Computed values

harmonic transition-state theory on r²SCAN+rVV10//rev-vdW-DF2 run on reaction AlI3* → AlI2* + I* on Al/Ni-terminated NiAl(110) precovered with 3.0 (EtCp) per nm², 1.64 nm² cell (remark: the same calculation in rev-vdW-DF2 missed its lab check on clean surfaces' barriers; an adsorbed state may be short-lived; it may split as it lands; the saddle has no imaginary mode on a rigid slab; may be too fast, as any rise to the separated fragments isn't counted) finished: log10(k_f/s⁻¹) at 200 °C = 0.5, log10(k_f/s⁻¹) at 300 °C = 2.6, log10(k_f/s⁻¹) at 400 °C = 4.0